* N2H4 adsorbed on Mo(110) precovered with 1.7 (Cp) per nm², 1.75 nm² cell: RPBE//rev-vdW-DF2 (remark: the same calculation in rev-vdW-DF2 missed its lab check on clean surfaces; the clean surface's cell may differ in width) change in adsorption energy from the clean surface (positive if weaker) 0.43 eV
* hydrogen adatom on the (0001) face of ruthenium with a pre-existing C5H5 adlayer of 1.9 rings per nm², 1.59 nm² cell: optB88-vdW//rev-vdW-DF2 (remark: the same calculation in rev-vdW-DF2 missed its lab check on clean surfaces; the clean surface's cell may differ in width) change in adsorption energy from the clean surface (positive if weaker) 0.02 eV